1. amorphous indium gallium zinc oxide with an atomic ratio of In:Ga:Zn = 10:1:1, O atom (bonded to 4 In; 3.07 Å from the defect) at an O vacancy holding one H (charge +1; as H on metal; the missing O was bonded to 3 In and 1 Ga; nearest metals Ga at 1.9 Å, In at 2.3 Å, In at 2.5 Å, In at 2.8 Å and In at 3.5 Å): LAK on r²SCAN geometries (remark: such values missed their lab check; a learned potential made the glass) C_Q(¹⁷O) 1.76 MHz
2. transformation of Si(CH3)2(CH2Cl)(OSiH3) plus HF into SiF(CH3)2(CH2Cl) plus SiH3(OH) under aqueous conditions, 1 molar in pure water, molecules treated as undissociated, explicit solvent omitted: r²SCAN-D4/SMD//B3LYP-D4 (remark: checked against only a few measurements; the continuum hydrates HF too weakly) reaction Gibbs energy Δ_rG at 25 °C -34.0 kJ/mol
3. alpha-quartz germanium oxide, Al-vacancy pair (Al_Ge–V_O), charge 0, spin 1/2, about C1 symmetry, nucleus: Ge with 4 O at 1.73 to 1.75 Å, 3.17 Å from the atom with the most spin: PBEsol on HSE06 geometries (remark: the isotropic part lacks core polarization) isotropic component of the germanium-73 hyperfine tensor -29.8 MHz, uniaxial part (A∥ − A_iso)/2 of the Ge-73 hyperfine tensor -1.09 MHz
4. scission of the Sn-O linkage in Sn(OH)3-OIn(OH)2(H2O), a cluster model for an oxide containing In, Ga, Zn or Sn such as IGZO or ITO, by H3PO4 in water, 3 additional explicit waters, etchant concentration 1 mol/L, via initial coordination of the entering group to the metal: ωB97M-V/C-PCM//B3LYP-D4 (remark: this method missed its lab check; in ωB97M-V/SMD it lies below a neighboring minimum, so is no barrier from that side; includes the metal's uptake of water; the metal may hold too few waters; forms with a further bridge, which can be much lower, were left out) G_rel of the 2nd TS (H transfer, 25 °C, reference: reactants at infinite separation) -102.6 kJ/mol
5. a bilayer of H-WSeTe (Se-W-Te from the bottom) on H-WSeTe (Te-W-Se from the bottom) midway between AbA BcB and AbA CaC stacking, sites lettered from the bottom, anions in capitals: rev-vdW-DF2 (remark: not checked against measurements; sensitive to the choice of valence shells) total energy minus that of the AbA BcB stacking sequence 19.62 meV per unit cell, vertical distance between the nearest atomic planes of adjacent layers 3.224 Å
6. vacancy-compensated Nd-doped HfO2 in the antipolar Pbca structure, 6.25% Nd on cation sites, 1.56% V_O on O sites, 0% biaxial strain relative to the polar phase's (001) plane, lowest-energy orientation for this phase, one Hf30Nd2O63 SQS cell: r²SCAN+rVV10 (remark: not checked against measurements) pseudocubic lattice parameter, shortest axis 5.041 Å, median of the three pseudocubic lattice parameters 5.078 Å, longest edge of the pseudocubic cell 5.258 Å
7. reaction Hf(NH2)Cp2Cl* → Hf(NH2)Cp2* + Cl* on Hf/N-terminated HfN(100): harmonic transition-state theory on optB88-vdW//rev-vdW-DF2 (remark: the same calculation in rev-vdW-DF2 missed its lab check on barriers; a lower minimum than the products' lies just after the saddle) log10 k_b (s⁻¹ per site, unit coverages) at 300 °C 9.5
8. clean (-111)-oriented monoclinic ZrO2 surface, Zn atom (bonded to 2 C, and to 2 O of the surface) of intact adsorbed ZnEt2, θ = 0.75 nm⁻²: HSE06 ΔSCF on r²SCAN+rVV10 geometries (remark: its lab check passed, but had no case like this; its calibration, in a metal, may not carry over) Zn 2p3/2 core ionization energy (relative to the vacuum level of the surface with no adsorbate, calibrated using one experimental peak) 1026.23 eV